First-principles data

Task: estimate the r2SCAN result for P solute at the Σ9 (111)/(-1-15)[1-10] asymmetric tilt GB in fcc Cu (solute at the Cu site with the most free volume, 1 atom per 1.00 nm²) (remark: this method missed its lab check).
Answer: segregation energy from a substitutional site in bulk Cu (negative if bound) -0.04 eV